DFT results

With r2SCAN, we obtain for Al21C2N [P321] (no spin) a volume of 15 A^3/atom. Calculations on Tl2Ba2GeSe5 [No. 4] with r2SCAN yield a volume of 35 A^3/atom. With r2SCAN+rVV10, we obtain for Cr2Se2IBr [No. 25] a volume of 26 A^3/atom. Calculations on Cu3AlAs2 [P63/mmc] with r2SCAN+rVV10 yield a volume of 16 A^3/atom. With r2SCAN, we obtain for SiPN3 [Cc] a volume of 11 A^3/atom. Calculations on LiCuBe4 [No. 216] with r2SCAN yield a volume of 9 A^3/atom. Calculations on BaMn3S4 [No. 40] with r2SCAN yield a volume of 24 A^3/atom. With r2SCAN, we obtain for Re2Ru3Os3Ir4 [No. 38] a volume of 14 A^3/atom. Calculations on Ti3Ag2Ge3 [No. 59] with r2SCAN yield a volume of 17 A^3/atom. Calculations on NaAlV3O8 [R-3m] with r2SCAN+U yield a volume of 11 A^3/atom. Calculations on PdGaS3 [No. 13] with r2SCAN+rVV10 yield a volume of 21 A^3/atom. Calculations on CoGaNbO6 [No. 19] with r2SCAN+U yield a volume of 12 A^3/atom.